compound; symmetry; system; method; remark; result
ZnPdMg3; C2/m; -; DFT (r2SCAN); -; atomic volume 17.5 Å³ per atom
PtPd2Ge2; Cmc21; -; PET-MAD-S 1.6 (machine-learned potential); without LO-TO splitting; top zone-centre optical mode 218 1/cm
Pb3Sn5Ru; P-62m; -; DFT (r2SCAN); doubtful: the cell and its end members may not have kept one structure; mixing enthalpy with respect to P-62m RuSn8 and P-62m RuPb8 -20.50 meV/atom
CdMg3O4; Pmn21; Cu on the Mg site (Cu_Mg) (site 2 of 2), 1 in 12; r2SCAN-L; -; "net μ_spin per cell 1 μ_B; maximum spin magnetic moment on a single atom 0.640 μ_B"
FeCa3N3; Cmcm; -; DFT (PBEsol); -; formation enthalpy -0.86 eV atom⁻¹
VHf3O8; C2/m; -; hybrid DFT (HSE06); -; "calculated highest occupied to lowest unoccupied eigenvalue gap 2.758 eV; maximum spin magnetic moment on a single atom 0.883 μ_B"
Ba2SiSe4; Ama2; -; PBE0; -; "calculated widest DOS gap near the Fermi level E_F 4.241 eV; calculated highest occupied to lowest unoccupied eigenvalue gap 4.241 eV"
MgVO3; Cmcm; Ge substituting for Mg, 1 in 8; r2SCAN+D3(BJ)-ATM; -; "net μ_spin per cell 8 μ_B; maximum spin magnetic moment on a single atom 0.817 μ_B"
NiIr2W3; Amm2; -; DFT (r2SCAN); -; electronic DOS in a window of about ±0.4 eV centered on the Fermi energy 0.694 states/eV per atom
AlIr2HfSr; I-4m2; (100)-oriented surface, 17.0 Å film; DFT (PBEsol); -; work function Φ 3.65 eV
Zr2TiZn3; P4/mmm; (101) surface, 9.2 Å film; DFT-LDA; -; work function Φ 4.07 eV
MgTl2SnTe4; I-42m; -; hybrid DFT (HSE06); -; "calculated widest DOS gap near the Fermi level E_F 1.076 eV; calculated highest occupied to lowest unoccupied eigenvalue gap 1.076 eV"
Ru5MoW2Ta2; P2/m; Ni on the Ru site (Ni_Ru) (next to 2 Mo, 5 Ru, 2 Ta and 4 W), 1 in 15; DFT (PBEsol); -; electronic DOS in a window of about ±0.4 eV centered on the Fermi energy 0.657 states/eV per atom
MoAl4; Cm; -; DFT-LDA; -; electronic DOS in a window of about ±0.4 eV centered on the Fermi energy 0.364 states/eV per atom
Rh4Cr3; I4/mmm; (100)-oriented surface, 6.6 Å film; r2SCAN+rVV10; doubtful: it includes the strain energy of another functional's geometry; surface energy per unit area 2.50 J m-2
InZnRhSr; R3m; neutral Rh on the In site (Rh_In), 32-atom cell, from the pure elements; hybrid DFT (HSE06); doubtful: it includes the strain energy of another functional's geometry; formation energy E_f 0.56 eV